Computed values

LDA run on lutetium copper oxide (LuCuO2) (space group R-3m, #166) finished: formation energy = -2.58 eV/atom
PET-MAD-S 1.6 (machine-learned potential) run on Nb-W compound NbW2 (space group Fd-3m, #227) finished: longitudinal speed of sound in a polycrystal = 5.051 km/s, transverse speed of sound in a polycrystal = 2.744 km/s, elastic Debye temperature = 352.6 K
mTASK run on Pt3Co5Pd2 (space group P3m1) finished: density of states within about 0.2 eV of the Fermi level = 0.713 states/eV per atom, spin polarisation near the Fermi level = -60.74 %, largest spin moment on one atom = 2.317 μB
r2SCAN run on Y2WMoSn2C (space group Cm, #8) finished: mean distance from the Sn site to its 4 nearest neighbours = 2.824 Å